First-principles data

According to r2SCAN+rVV10 with HSE06 band edges, triclinic HfZrO4(101) [baddeleyite (-101)]/SrF2(110) has a valence offset (film less substrate) of 3.11 eV and a conduction offset (film less substrate) of -0.59 eV. At the r2SCAN+rVV10 level, Ge2As2Te5(0001) on top of ferroelectric orthorhombic HfO2(100) shows a work of separation of 0.38 J/m², a shortest distance across of 3.08 Å and an interface dipole of -0.46 eV.